Calculated properties

Task: estimate the HSE06 result for Cs₄Sb₂S₅ [Cm, monoclinic].
Answer: theoretical minimum direct band gap 3.18 eV, theoretical band gap with SOC 3.07 eV and theoretical minimum direct band gap with spin-orbit coupling 3.16 eV

Q: What does HSE06 give for Bi3BS6 [Cmc21]?
A: The theoretical minimum direct band gap is 1.99 eV, the theoretical band gap with SOC is 1.45 eV and the theoretical minimum direct band gap with spin-orbit coupling is 1.51 eV.